DFT results

Calculations on HfNbCN (R3m) (+1.5% biaxial strain in the (0001) plane) with PBEsol yield an a-axis lattice constant of 3.211 angstrom, a unit cell dimension c of 15.40 angstrom, a crystallographic density D$_x$ of 10.78 g/cm^3, a mean nearest-neighbour distance of 2.242 angstrom, a smallest first-neighbour distance of carbon of 2.222 angstrom and a maximum distance from C to its first-shell neighbors of 2.255 angstrom.